First-principles data

rhombohedral RbPbCo2Cl8 in R-3, no. 148 | r²SCAN+U+rVV10 | spontaneous magnetization: 0.24 T | P(EF): 18 %
orthorhombic NbNiRuPt in Pmmm, no. 47 | r2SCAN | spontaneous magnetization: 0.15 T | P(EF): -45 %
cubic Cs2KGdI6 in Fm-3m, no. 225 | r²SCAN+rVV10 | spontaneous magnetization: 0.16 T
La6Ag2N in P21/c | r2SCAN | spontaneous magnetization: 0.032 T | P(EF): 3 %
monoclinic Y8PtCu2 in C2/m, no. 12 | r2SCAN | spontaneous magnetization: 0.025 T | P(EF): -4 %
orthorhombic MnSeI in Pmmn, no. 59 | r²SCAN+rVV10 | spontaneous magnetization: 0.56 T | P(EF): 100 %
monoclinic Co5Pd in C2/m, no. 12 | r2SCAN | spontaneous magnetization: 1.62 T | P(EF): -67 %
tetragonal La9InSn2 in P4/mmm, no. 123 | r2SCAN | spontaneous magnetization: 0.065 T | P(EF): 4 %
hexagonal Sc7As3 in P6_3mc, no. 186 | r2SCAN | spontaneous magnetization: 0.063 T | P(EF): -29 %
tetragonal TaNi9Ga2 in P4/mmm, no. 123 | r2SCAN | spontaneous magnetization: 0.070 T | P(EF): -74 %
monoclinic CdPuF5 in C2/c, no. 15 | r2SCAN | spontaneous magnetization: 0.46 T
monoclinic LiPb2OsO6 in P2_1/c, no. 14 | r2SCAN | spontaneous magnetization: 0.091 T | P(EF): 84 %
orthorhombic KSrTiF6 in Imma, no. 74 | r²SCAN+U | spontaneous magnetization: 0.079 T
elpasolite Cs2LiUCl6 | r²SCAN+U | spontaneous magnetization: 0.11 T
tetragonal Ca2YIn2 in P4/mbm, no. 127 | r2SCAN | spontaneous magnetization: 0.053 T | P(EF): 23 %
MnRh4In3 in P4/mmm | r2SCAN | spontaneous magnetization: 0.43 T | P(EF): 1 %